Computed values

a-Ta2O5 with a surface OH coverage of 4.7 per nm², RuO4 adsorbed, A = 1.27 nm² per cell; r2SCAN+rVV10 (remark: one patch of a glass that a learned potential made; the slab has a lower form); shortest O–Ta distance between the molecule and the surface (O in the molecule, Ta in the surface) 2.48 angstrom; Bader charge of the adsorbate -0.03 e